Calculated properties

With HISS, we obtain for CoPt4Ni4 (I4/mmm) a net magnetic moment μ of 0.83 μB per atom.
Calculations on VIr2 (I41/amd) with DFT-r2SCAN yield a net magnetic moment μ of 0.13 μB per atom.
Calculations on a thin (001)-oriented layer of CrAl12 (film thickness ~8 Å) with DFT-HSE06 yield a net magnetic moment μ of 0.15 μB per atom.
Calculations on FeIr2 (C2/m) with DFT-r2SCAN (remark: not the ground state) yield a net magnetic moment μ of 1.11 μB per atom.